A Fe substitutional on Co in CoNi₂Ga₃ (space group P4/mmm) (1 out of 4) was studied in DFT-r2SCAN, where its unit-cell edge length a equals 2.821 angstrom, its unit-cell parameter c equals 8.892 angstrom, its average distance from the impurity site to the 8 nearest atoms equals 2.460 angstrom and its relative change in volume per atom equals 0.046 %.
Within DFT-r2SCAN, a N substitutional on O (site 1 of 4) in MgNiP₂O₇ (space group C2) (1 out of 21) is found to have a unit-cell edge length a of 6.434 angstrom, a lattice parameter b of 8.245 angstrom, a unit-cell parameter c of 4.500 angstrom, an average distance from the impurity site to the 2 nearest atoms of 1.596 angstrom and a relative change in volume per atom of 0.437 %.
Ba2HgSb2 (space group Cmc21) was studied in DFT-r2SCAN, where its unit-cell edge length a equals 4.922 angstrom, its lattice parameter b equals 18.39 angstrom and its unit-cell parameter c equals 8.475 angstrom.
An Al substitutional on Mn in PbMn₂O₆ (space group P3̄1m) (1 out of 6) was studied in DFT-PBEsol (remark: not the ground state), where its unit-cell edge length a equals 4.917 angstrom, its unit-cell parameter c equals 4.580 angstrom, its average distance from the impurity site to the 6 nearest atoms equals 1.881 angstrom and its relative change in volume per atom equals -1.416 %.